DFT results

| Compound | Theory | Remark | Standard deviation over sites of the Fermi level, counted upwards from the conduction band minimum, at which the ion takes two electrons and parts into a neutral O vacancy and a distant ion (charge +1) [eV] |
|---|---|---|---|
| F on O's site in amorphous In-Ga-Zn oxide (In:Ga:Zn = 10:1:1) | HSE06 (relaxed in HSE06) | a learned potential made the glass; not checked against measurements; the sites that gave a value needn't be typical; some of the neutral vacancies are shallow in r2SCAN, and may ionise in a larger cell | 0.28 |
| chlorine incorporated in place of oxygen in an amorphous In-Zn-O network (In-to-Zn ratio of 1 to 3) | HISS | a learned potential made the glass; not checked against measurements; some of the neutral vacancies are shallow in r2SCAN, and may ionise in a larger cell | 0.36 |
| one Cl atom replacing one O atom in amorphous In-Ga-Zn oxide (In:Ga:Zn atomic ratio 1:3:6) | HSE06 (relaxed in HSE06) | a learned potential made the glass; not checked against measurements; some of the neutral vacancies are shallow in r2SCAN, and may ionise in a larger cell | 0.35 |